formula; system; method; remark; ⁹¹Zr dipolar hyperfine term T (A∥ = a_iso + 2T) [MHz]
baddeleyite (ZrO₂); Ga–F complex (Ga_Zr–F_O), charge +1, spin 1/2, on the O site with 3 Zr at a mean 2.09 Å, about C1 symmetry, nucleus: Zr with 7 O at 2.03 to 2.30 Å, 2.3 Å from the atom with the most spin; HSE; "a lower, rearranged state exists; the isotropic part lacks core polarization"; 0.52